Computed values

Q: What does transition-state theory on optB88-vdW//r²SCAN+rVV10 give for bis(ethylcyclopentadienyl)ruthenium adsorbed on a full inhibitor layer of (dimethylamino)trimethylsilane (bound by SiMe3(NMe2) → SiC3H9* + C2H6N*; 1.1 per nm²) on Mo(110) surface covered by half a monolayer of oxygen on triply coordinated sites in a (2×1) pattern (cell footprint 1.82 nm²) (remark: not checked against measurements; with estimated vibrations)?
A: The Arrhenius activation energy of molecular desorption at 250 °C is 0.98 eV, the log10 of the rate constant for non-dissociative desorption in s⁻¹ at 150 °C is 6.5, the log10 of the rate constant for non-dissociative desorption in s⁻¹ at 250 °C is 8.8 and the log10 of the rate constant for non-dissociative desorption in s⁻¹ at 350 °C is 10.3.

Q: What does transition-state theory on r²SCAN+rVV10 give for bis(ethylcyclopentadienyl)ruthenium adsorbed on a full inhibitor layer of 1,3-diisopropylimidazol-2-ylidene (bound by IiPr → C9H15N2* + ½ H2; 1.9 per nm²), less one molecule per cell, on Ru(0001) (clean surface) (cell footprint 1.57 nm²) (remark: not checked against measurements; with estimated vibrations)?
A: The Arrhenius activation energy of molecular desorption at 250 °C is 1.06 eV, the log10(A_des / s⁻¹) for molecular desorption at 250 °C is 18.5, the log10 of the rate constant for non-dissociative desorption in s⁻¹ at 150 °C is 5.8, the log10 of the rate constant for non-dissociative desorption in s⁻¹ at 250 °C is 8.3 and the log10 of the rate constant for non-dissociative desorption in s⁻¹ at 350 °C is 9.9.

Q: What does transition-state theory on rev-vdW-DF2//r²SCAN+rVV10 give for tetrakis(dimethylamido)hafnium adsorbed on a full inhibitor layer of (dimethylamino)trimethylsilane (bound by SiMe3(NMe2) → SiC5H14N* + H*; 2.7 per nm²), less one molecule per cell, on adsorbate-free (111) surface of CoSi₂ whose outermost trilayer is Si-Co-Si (cell footprint 1.10 nm²) (remark: not checked against measurements; with estimated vibrations)?
A: The Arrhenius activation energy of molecular desorption at 250 °C is 0.98 eV, the log10 of the rate constant for non-dissociative desorption in s⁻¹ at 150 °C is 7.4, the log10 of the rate constant for non-dissociative desorption in s⁻¹ at 250 °C is 9.7 and the log10 of the rate constant for non-dissociative desorption in s⁻¹ at 350 °C is 11.2.

Task: estimate the transition-state theory on optB88-vdW//r²SCAN+rVV10 result for bis(ethylcyclopentadienyl)ruthenium adsorbed on a full inhibitor layer of (dimethylamino)dimethyl(octyl)silane (bound by SiMe2(nOct)(NMe2) → SiC12H28N* + ½ H2; 1.1 per nm²), less one molecule per cell, on bare TiN(100) (1.78 nm² cell) (remark: not checked against measurements; its electronic state is in doubt; with estimated vibrations).
Answer: Arrhenius activation energy of molecular desorption at 250 °C 1.30 eV, log10 of the rate constant for non-dissociative desorption in s⁻¹ at 150 °C 2.8, log10 of the rate constant for non-dissociative desorption in s⁻¹ at 250 °C 5.7 and log10 of the rate constant for non-dissociative desorption in s⁻¹ at 350 °C 7.7

Q: What does transition-state theory on HSE06-D3(BJ)//r²SCAN+rVV10 give for (cyclopentadienyl)tris(dimethylamido)hafnium adsorbed on a full inhibitor layer of (dimethylamino)dimethyl(octyl)silane (bound by SiMe2(nOct)(NMe2) + H* → SiC10H23* + C2H7N; 2.8 per nm²) on a-SiO₂ (4.1 OH/nm²) (cell footprint 1.45 nm²) (remark: not checked against measurements; one patch of a glass that a learned potential made; the slab has a lower form; with estimated vibrations)?
A: The Arrhenius activation energy of molecular desorption at 250 °C is 0.97 eV, the log10 of the rate constant for non-dissociative desorption in s⁻¹ at 150 °C is 7.6, the log10 of the rate constant for non-dissociative desorption in s⁻¹ at 250 °C is 9.8 and the log10 of the rate constant for non-dissociative desorption in s⁻¹ at 350 °C is 11.3.

Q: What does transition-state theory on rev-vdW-DF2//r²SCAN+rVV10 give for H2O adsorbed on a full inhibitor layer of butanoic acid (bound by nPrCOOH + OH* → C4H7O2* + H2O; 5.0 per nm²) on a-HfO₂ (6.7 OH/nm²) (cell footprint 1.19 nm²) (remark: r2SCAN+rVV10 missed its lab check on layers' densities and losses; one patch of a glass that a learned potential made)?
A: The Arrhenius activation energy of molecular desorption at 250 °C is 0.61 eV, the log10 of the rate constant for non-dissociative desorption in s⁻¹ at 150 °C is 9.3, the log10 of the rate constant for non-dissociative desorption in s⁻¹ at 250 °C is 10.7, the log10 of the rate constant for non-dissociative desorption in s⁻¹ at 350 °C is 11.6 and the log10 of the rate constant for non-dissociative desorption in s⁻¹ at 450 °C is 12.3.

Q: What does transition-state theory on r²SCAN+rVV10 give for H2O adsorbed on a full inhibitor layer of (dimethylamino)dimethyl(octyl)silane (bound by SiMe2(nOct)(NMe2) → SiC12H28N* + ½ H2; 1.3 per nm²) on Cu(111) (clean surface) (cell footprint 1.48 nm²) (remark: this method missed its lab check on layers' densities and losses)?
A: The Arrhenius activation energy of molecular desorption at 250 °C is 0.29 eV, the log10(A_des / s⁻¹) for molecular desorption at 250 °C is 14.4, the log10 of the rate constant for non-dissociative desorption in s⁻¹ at 150 °C is 10.9, the log10 of the rate constant for non-dissociative desorption in s⁻¹ at 250 °C is 11.6, the log10 of the rate constant for non-dissociative desorption in s⁻¹ at 350 °C is 12.0 and the log10 of the rate constant for non-dissociative desorption in s⁻¹ at 450 °C is 12.3.

Task: estimate the transition-state theory on optB88-vdW//r²SCAN+rVV10 result for MoO2Cl2 adsorbed on a full inhibitor layer of trimethoxy(propyl)silane (bound by Si(nPr)(OMe)3 + H* → SiC5H13O2* + CH4O; 2.0 per nm²) on amorphous WO3 with 4.1 OH per nm² (a model of tungsten's native oxide) (1.46 nm² cell) (remark: not checked against measurements; one patch of a glass that a learned potential made; with estimated vibrations).
Answer: Arrhenius activation energy of molecular desorption at 400 °C 0.71 eV, log10 of the rate constant for non-dissociative desorption in s⁻¹ at 250 °C 11.0 and log10 of the rate constant for non-dissociative desorption in s⁻¹ at 400 °C 12.5

Task: estimate the transition-state theory on ωB97M-V//r²SCAN+rVV10 result for tricarbonyl(2,3-dimethylbutadiene)ruthenium adsorbed on Si(100)-2×1 fully covered by H–Si–Si–NH₂ dimers with the same orientation along the row (cell footprint 1.18 nm²) (remark: not checked against measurements).
Answer: Arrhenius activation energy of molecular desorption at 250 °C 0.55 eV, log10 of the rate constant for non-dissociative desorption in s⁻¹ at 150 °C 11.2 and log10 of the rate constant for non-dissociative desorption in s⁻¹ at 250 °C 12.5

Q: What does transition-state theory on r²SCAN+rVV10 give for Mo(CO)6 adsorbed on W(110), with half a layer of O in threefold hollows (2×1) (1.13 nm² cell) (remark: not checked against measurements; a bond of the adsorbed molecule is much longer than in the gas)?
A: The Arrhenius activation energy of molecular desorption at 250 °C is 1.06 eV, the log10(A_des / s⁻¹) for molecular desorption at 250 °C is 18.9, the log10 of the rate constant for non-dissociative desorption in s⁻¹ at 150 °C is 6.2, the log10 of the rate constant for non-dissociative desorption in s⁻¹ at 250 °C is 8.7, the log10 of the rate constant for non-dissociative desorption in s⁻¹ at 350 °C is 10.3 and the log10 of the rate constant for non-dissociative desorption in s⁻¹ at 450 °C is 11.4.

Q: What does transition-state theory on rev-vdW-DF2//r²SCAN+rVV10 give for MoCl5 adsorbed on a full inhibitor layer of (dimethylamino)trimethylsilane (bound by SiMe3(NMe2) → SiC5H14N* + ½ H2; 1.9 per nm²) on Ir(111) (clean surface) (cell footprint 1.59 nm²) (remark: not checked against measurements; it binds more strongly between the inhibitors; the adsorbed precursor is ionized, so this holds only at about one per cell; with estimated vibrations)?
A: The Arrhenius activation energy of molecular desorption at 400 °C is 1.19 eV, the log10 of the rate constant for non-dissociative desorption in s⁻¹ at 250 °C is 5.3, the log10 of the rate constant for non-dissociative desorption in s⁻¹ at 400 °C is 7.9 and the log10 of the rate constant for non-dissociative desorption in s⁻¹ at 550 °C is 9.5.

Q: What does transition-state theory on optB88-vdW//r²SCAN+rVV10 give for MoCl5 adsorbed on Si0.5Ge0.5(100)-(2×1), with one H on each dimer atom (1.22 nm² cell) (remark: not checked against measurements; one random arrangement of the alloy)?
A: The Arrhenius activation energy of molecular desorption at 250 °C is 0.89 eV, the log10 of the rate constant for non-dissociative desorption in s⁻¹ at 150 °C is 6.0, the log10 of the rate constant for non-dissociative desorption in s⁻¹ at 250 °C is 8.1, the log10 of the rate constant for non-dissociative desorption in s⁻¹ at 350 °C is 9.4 and the log10 of the rate constant for non-dissociative desorption in s⁻¹ at 450 °C is 10.4.

Task: estimate the transition-state theory on rev-vdW-DF2//r²SCAN+rVV10 result for MoO2Cl2 adsorbed on a full inhibitor layer of 3-hexyne (bound by hexyne + H* → C6H11*; 2.8 per nm²), less one molecule per cell, on wurtzite CoO(0001) with 5.7 bridging OH per nm² (a model of cobalt's native oxide) (1.40 nm² cell) (remark: not checked against measurements; this method nearly closes the oxide's gap; with estimated vibrations).
Answer: Arrhenius activation energy of molecular desorption at 400 °C 1.90 eV, log10 of the rate constant for non-dissociative desorption in s⁻¹ at 250 °C -0.6, log10 of the rate constant for non-dissociative desorption in s⁻¹ at 400 °C 3.5 and log10 of the rate constant for non-dissociative desorption in s⁻¹ at 550 °C 6.1

Q: What does transition-state theory on ωB97M-V//r²SCAN+rVV10 give for (1-ethyl-1,4-cyclohexadiene)(ethylbenzene)ruthenium adsorbed on bare amorphous Al2O3 (1.11 nm² cell) (remark: not checked against measurements; crowded by its periodic images; includes a rearrangement of the surface; one patch of a glass that a learned potential made)?
A: The Arrhenius activation energy of molecular desorption at 250 °C is 1.95 eV, the log10 of the rate constant for non-dissociative desorption in s⁻¹ at 150 °C is -4.3, the log10 of the rate constant for non-dissociative desorption in s⁻¹ at 250 °C is 0.2, the log10 of the rate constant for non-dissociative desorption in s⁻¹ at 350 °C is 3.2 and the log10 of the rate constant for non-dissociative desorption in s⁻¹ at 450 °C is 5.3.

Task: estimate the transition-state theory on ωB97M-V//r²SCAN+rVV10 result for triisobutylaluminium adsorbed on amorphous Si₃N₄ film surface with NH₂ and NH site densities of 4.3 and 4.3 nm⁻², respectively (cell footprint 2.33 nm²) (remark: not checked against measurements; one patch of a glass that a learned potential made; the slab has a lower form).
Answer: Arrhenius activation energy of molecular desorption at 250 °C 1.98 eV, log10 of the rate constant for non-dissociative desorption in s⁻¹ at 150 °C -3.7, log10 of the rate constant for non-dissociative desorption in s⁻¹ at 250 °C 0.9, log10 of the rate constant for non-dissociative desorption in s⁻¹ at 350 °C 3.9 and log10 of the rate constant for non-dissociative desorption in s⁻¹ at 450 °C 6.1

Q: What does transition-state theory on optB88-vdW//r²SCAN+rVV10 give for MoCl5 adsorbed on a full inhibitor layer of bis(dimethylamino)dimethylsilane (bound by SiMe2(NMe2)2 → SiC4H12N* + C2H6N*; 1.3 per nm²) on bare cubic TaN(100), distorted (1.54 nm² cell) (remark: not checked against measurements; its electronic state is in doubt; the ideal slab's distortion is peculiar to this cell; with estimated vibrations)?
A: The Arrhenius activation energy of molecular desorption at 400 °C is 5.29 eV, the log10 of the rate constant for non-dissociative desorption in s⁻¹ at 250 °C is -31.4, the log10 of the rate constant for non-dissociative desorption in s⁻¹ at 400 °C is -20.0 and the log10 of the rate constant for non-dissociative desorption in s⁻¹ at 550 °C is -12.8.

Task: estimate the transition-state theory on r²SCAN+rVV10 result for H2O adsorbed on a full inhibitor layer of pyridine (bound by pyridine → C5H4N* + H*; 3.8 per nm²) on clean C54-TiSi₂(001) surface (cell footprint 1.57 nm²) (remark: this method missed its lab check on layers' densities and losses; the slab has a lower form).
Answer: Arrhenius activation energy of molecular desorption at 250 °C 0.34 eV, log10(A_des / s⁻¹) for molecular desorption at 250 °C 16.3, log10 of the rate constant for non-dissociative desorption in s⁻¹ at 150 °C 12.2 and log10 of the rate constant for non-dissociative desorption in s⁻¹ at 250 °C 13.0

Task: estimate the transition-state theory on r²SCAN+rVV10 result for Mo(CO)6 adsorbed on bare NiSi(010), in the setting Pnma, whose b is the shortest axis (1.13 nm² cell) (remark: not checked against measurements; the slab has a lower form).
Answer: Arrhenius activation energy of molecular desorption at 250 °C 1.43 eV, log10(A_des / s⁻¹) for molecular desorption at 250 °C 19.3, log10 of the rate constant for non-dissociative desorption in s⁻¹ at 150 °C 2.2, log10 of the rate constant for non-dissociative desorption in s⁻¹ at 250 °C 5.5, log10 of the rate constant for non-dissociative desorption in s⁻¹ at 350 °C 7.7 and log10 of the rate constant for non-dissociative desorption in s⁻¹ at 450 °C 9.3

Task: estimate the transition-state theory on optB88-vdW//r²SCAN+rVV10 result for MoO2Cl2 adsorbed on a full inhibitor layer of pyridine (bound by pyridine → C5H4N* + H*; 2.0 per nm²), less one molecule per cell, on a-MoO₃ surface (4.1 OH nm⁻²) representing the native oxide of molybdenum (cell footprint 1.46 nm²) (remark: not checked against measurements; a better pose may have been missed; its electronic state is in doubt; one patch of a glass that a learned potential made; with estimated vibrations).
Answer: Arrhenius activation energy of molecular desorption at 400 °C 1.15 eV, log10 of the rate constant for non-dissociative desorption in s⁻¹ at 250 °C 7.0, log10 of the rate constant for non-dissociative desorption in s⁻¹ at 400 °C 9.5 and log10 of the rate constant for non-dissociative desorption in s⁻¹ at 550 °C 11.0

Task: estimate the transition-state theory on optB88-vdW//r²SCAN+rVV10 result for MoF6 adsorbed on clean tungsten-terminated WC(0001) (cell footprint 0.88 nm²) (remark: not checked against measurements).
Answer: Arrhenius activation energy of molecular desorption at 250 °C 2.57 eV, log10 of the rate constant for non-dissociative desorption in s⁻¹ at 150 °C -14.8, log10 of the rate constant for non-dissociative desorption in s⁻¹ at 250 °C -8.9, log10 of the rate constant for non-dissociative desorption in s⁻¹ at 350 °C -5.0 and log10 of the rate constant for non-dissociative desorption in s⁻¹ at 450 °C -2.1

Q: What does transition-state theory on HSE06-D3(BJ)//r²SCAN+rVV10 give for H2 adsorbed on AlN(0001), with NH2 on three in four of the top Al atoms and NH3 on the rest, carrying the product of Mo(MeCp)(CO)2(NO) → Mo(MeCp)(CO)(NO)* + CO (1.00 nm² cell) (remark: not checked against measurements; the polar slab has an unscreened field)?
A: The Arrhenius activation energy of molecular desorption at 250 °C is 0.04 eV, the log10 of the rate constant for non-dissociative desorption in s⁻¹ at 150 °C is 11.9, the log10 of the rate constant for non-dissociative desorption in s⁻¹ at 250 °C is 12.1, the log10 of the rate constant for non-dissociative desorption in s⁻¹ at 350 °C is 12.1 and the log10 of the rate constant for non-dissociative desorption in s⁻¹ at 450 °C is 12.1.

Task: estimate the transition-state theory on HSE06-D3(BJ)//r²SCAN+rVV10 result for H2 adsorbed on amorphous Ta2O5 with 4.7 OH per nm², carrying the product of O-H* + Mo(NMe2)4 → O-Mo(NMe2)3* + HNMe2 (with further changes of bonds) (cell footprint 1.27 nm²) (remark: not checked against measurements; one patch of a glass that a learned potential made; the precursor's own reaction is doubtful; the slab has a lower form).
Answer: Arrhenius activation energy of molecular desorption at 250 °C 0.08 eV, log10 of the rate constant for non-dissociative desorption in s⁻¹ at 150 °C 12.6, log10 of the rate constant for non-dissociative desorption in s⁻¹ at 250 °C 12.8, log10 of the rate constant for non-dissociative desorption in s⁻¹ at 350 °C 12.9 and log10 of the rate constant for non-dissociative desorption in s⁻¹ at 450 °C 12.9